Computed values

When Ba$_{4}$Au (Pm$\bar{3}$m) is calculated with PBEsol, the density of states within about 0.2 eV of the Fermi energy is 0.889 states/eV per atom, the Voigt–Reuss–Hill shear modulus is 8.71 GPa, the Hill-averaged Young's modulus is 22.20 GPa, the elastic modulus C$_{11}$ is 30.50 GPa, the elastic modulus C$_{12}$ is 9.33 GPa and the elastic modulus C$_{44}$ is 7.64 GPa.